First-principles data

compound & symmetry & system & functional & calculated band-gap energy [eV] \\
\hline
Pt2Ge3Se5 & R-3m, #166 & under an applied pressure of 12 GPa & HSE06 & 0.0 \\